DFT results

SevenNet-l3i5 (machine-learned potential) gives PtCd2Zn (P4/mmm, no. 123) (under uniaxial strain of +2% in the [001] direction) an E(ε) − E(0) of 1.453 meV atom⁻¹ and an axial stress under uniaxial loading (tensile positive) of 1.191 GPa.